C₉H₆Cl₄N₄O₂ [P1̄] by r²SCAN+rVV10 => H–N nearest-neighbor distance 1.01 Å, C–H nearest-neighbor distance 1.08 Å, C–O nearest-neighbor distance 1.22 Å, nearest-neighbour C–C distance 1.34 Å, C–N nearest-neighbor distance 1.35 Å, C–Cl nearest-neighbor distance 1.68 Å